{"compound": "reaction Mo(PhMe)2(g) + 6 CH3CH2OH(g) → Mo(s) + 6 CH3CHO(g) + 7 C2H4(g)", "method": "ωB97M-V with measured sublimation enthalpies", "remark": "this method missed its lab check", "ΔH_298K for the reaction [eV]": 5.20}